Simulation summary

a Ge vacancy near the interface of pseudomorphic Si on Si0.75Ge0.25(001) (2.1-Å depth into Si₀.₇₅Ge₀.₂₅ relative to interface 1, bonded to 4 Si atoms) was studied in TASK (remark: one site in one model; shallow levels aren't counted; a nearby site is lower; a lower state of another sort isn't counted), where its stable charge state at the VBM of Si₀.₇₅Ge₀.₂₅ equals 0.00 e and its stable charge state for the Fermi level at the Si₀.₇₅Ge₀.₂₅ conduction band minimum equals -2 e.